Computed values

[CCSD(T)//ωB97X-D3(BJ)] SiHCl2CH2CH3 + Zn(C2H5)2 → SiHCl(CH2CH3)2 + Zn(C2H5)Cl (gas-phase ligand exchange) (remark: not checked against measurements): reaction enthalpy ΔHr (298 K) = -71.2 kJ/mol
[r²SCAN] hexagonal Ti [P6_3/mmc], Ir on Ti's site at the top of the slip by 1/3[-12-10] on (10-10) (remark: this method probably overstates the magnetism): m_Ir at the fault-plane nearest site = 0.02 Bohr magnetons, m_Ir away from the fault (bulk-like site) = 0.01 Bohr magnetons
[r²SCAN] cubic NiAl [Pm-3m], Cl(Ni), CsCl type structure, 108-site supercell (remark: not checked against measurements): site preference energy (by which it's more stable than Cl on Al's site, with the chemical potentials of the host's elements equally far below the pure elements') = 0.33 eV, site preference energy (by which it's more stable than interstitial Cl, with the chemical potentials of the host's elements equally far below the pure elements') = 2.69 eV
[DD-PBE0 on HSE06 geometries] MgO [Fm-3m], B on Mg's site next to a vacancy of O, charge 0, spin 1/2, about Cs symmetry, nucleus: Mg with 5 O at 2.04 to 2.11 Å, 3.9 Å from the atom with the most spin (remark: the isotropic part lacks core polarization): ²⁵Mg isotropic hyperfine coupling constant = -25.0 MHz, b(²⁵Mg) = (A∥ − a)/2 = -1.62 MHz
[one-shot HSE06 on r2SCAN+rVV10 orbitals and geometries] anatase TiO2 (101) (bulk I41/amd, free-standing slab, 6 cation layers), 2×1 cell, bare, doped with 1 Sr for Ti and 1 O vacancy per 39 Å² cell, dopants in the middle layers (remark: not checked against measurements): solution energy (taking up rock-salt SrO and giving off rutile TiO2) = 1.474 eV per Sr
[DD-PBE0 on HSE06 geometries] monoclinic ZrO2, N(O)–Nb(Zr) complex, charge -1, spin 1/2, on the O site with 4 Zr at a mean 2.21 Å, about C1 symmetry, nucleus: Zr with 6 O at 2.07 to 2.31 Å and 1 N at 2.19 Å, 3.34 Å from the atom with the most spin: spin density integrated over the atom's Voronoi cell = 0.015 electrons
[r2SCAN+rVV10] α-cristobalite SiO2(101) surface with 4.9 single silanol groups per nm², gain peak (mostly the C-C stretch of CH3 bonded to C; the lower in wavenumber of 2 such) in the infrared difference spectrum (after less before, reacting groups only, field normal to the surface, 20 cm-1 line width) of the step O-H* + Hf(NEtMe)4 → O-Hf(NEtMe)3* + HNEtMe, 1.6 nm² cell (remark: such values missed their lab check in r2SCAN+rVV10; the product may have lower forms): harmonic wavenumber = 1039 1/cm
[harmonic transition-state theory on RPBE//rev-vdW-DF2] SiCl4* → SiCl3* + Cl* on the Si-terminated CoSi2(111) surface with 0.7 iPr-DAD/nm² preadsorbed, 1.49 nm² cell, iPr-dad: 1,4-diisopropyl-1,4-diazabutadiene (remark: may be too fast, as any rise to the separated fragments isn't counted; the reactant is unbound in this method, so this means little): log10 of the rate constant of the forward reaction in s⁻¹ at 200 °C = -2.4, log10 of the rate constant of the forward reaction in s⁻¹ at 300 °C = 0.2, log10 of the rate constant of the forward reaction in s⁻¹ at 400 °C = 2.0